First-principles data

bare Ru(0001) surface, reaction Hf(MeCp)2Me(OMe) → C14H19HfO* + H* (by C-H scission; Hf(MeCp)2Me(OMe) = methoxo(methyl)bis(methylcyclopentadienyl)hafnium) at a full inhibitor layer of butanethiol (bound by BuSH → C4H9S* + ½ H2; 5.7 per nm²), less one molecule per cell,, 1.57 nm² cell
functional: optB88-vdW//r2SCAN+rVV10
remark: not checked against measurements
reaction energy to the adsorbed products, relative to the separated reactants: 0.70 eV